DFT results

| compound | system | method | remark | zero-point vibrational energy [eV] |
|---|---|---|---|---|
| gaseous GeF(hmds) | name: (bis(trimethylsilyl)amido)fluorogermanium | ωB97X-D3(BJ) | - | 6.346 |
| gaseous SeMe(OSiMe3)⁺ | doublet, cation of: methyl(trimethylsiloxo)selenium | ωB97X-D3(BJ) | - | 4.179 |
| gaseous Pt(CO)3(NMe3) | name: tricarbonyl(trimethylamine)platinum | ωB97X-D3(BJ) | - | 3.985 |
| gaseous SbH2(NiPr2) | name: (diisopropylamido)dihydridoantimony | ωB97X-D3(BJ) | - | 5.722 |
| gaseous PH(NEt2)2⁺ | doublet, cation of: bis(diethylamino)phosphine | ωB97X-D3(BJ) | - | 7.941 |
| gaseous Mn(EtCp)(OH)⁻ | quintet, anion of: (ethylcyclopentadienyl)(hydroxo)manganese | ωB97X-D3(BJ) | - | 4.108 |
| gaseous ScCl3(NMe3)⁺ | doublet, in loosely held pieces, cation of: trichloro(trimethylamine)scandium | ωB97X-D3(BJ) | - | 3.389 |
| gaseous LaCl2(NHtBu) | name: (tert-butylamido)dichlorolanthanum | ωB97X-D3(BJ) | - | 3.798 |
| gaseous AlMe2(NC4H8) | name: dimethyl(pyrrolidino)aluminium | ωB97X-D3(BJ) | - | 5.219 |
| gaseous WO2(NEt2)2 | name: bis(diethylamido)dioxotungsten | ωB97X-D3(BJ) | - | 7.802 |
| gaseous Fe(iPr-amd)2⁺ | sextet, cation of: bis(N,N'-diisopropylacetamidinato)iron | ωB97X-D3(BJ) | - | 13.390 |
| gaseous MgCp(vinyl)⁺ | doublet, cation of: (cyclopentadienyl)(vinyl)magnesium | ωB97X-D3(BJ) | - | 3.364 |
| gaseous NbCl4(NEtMe)⁻ | doublet, anion of: tetrachloro(ethylmethylamido)niobium | ωB97X-D3(BJ) | - | 3.152 |
| gaseous MgCp(NHtBu) | name: (tert-butylamido)(cyclopentadienyl)magnesium | ωB97X-D3(BJ) | - | 6.055 |
| gaseous MoF5(hmds)⁺ | doublet, cation of: (bis(trimethylsilyl)amido)pentafluoromolybdenum | ωB97X-D3(BJ) | the ion is at best metastable | 6.629 |
| gaseous NbF5(OMe2) | name: (dimethyl ether)pentafluoroniobium | ωB97X-D3(BJ) | - | 2.572 |
| gaseous RuH(iPr-amd)(CO)2⁻ | doublet, anion of: dicarbonyl(N,N'-diisopropylacetamidinato)hydridoruthenium | ωB97X-D3(BJ) | - | 7.298 |
| gaseous P(NEt2)2(OH) | name: bis(diethylamino)(hydroxy)phosphine | ωB97X-D3(BJ) | - | 8.088 |
| gaseous PdH(hfac)⁻ | doublet, anion of: (hexafluoroacetylacetonato)hydridopalladium | ωB97X-D3(BJ) | - | 1.971 |
| gaseous AsH2(hmds) | name: (bis(trimethylsilyl)amino)arsine | ωB97X-D3(BJ) | - | 6.743 |
| gaseous Sn(Me-amd)2 | name: bis(N,N'-dimethylacetamidinato)tin | ωB97X-D3(BJ) | - | 7.155 |
| gaseous SiCl3(hfac) | name: trichloro(hexafluoroacetylacetonato)silane | ωB97X-D3(BJ) | - | 2.019 |
| gaseous HfCl4(NCMe)⁻ | doublet, rearranged, anion of: (acetonitrile)tetrachlorohafnium | ωB97X-D3(BJ) | - | 1.383 |
| gaseous Nb(SiMe3)Cl4⁻ | doublet, anion of: tetrachloro(trimethylsilyl)niobium | ωB97X-D3(BJ) | - | 3.172 |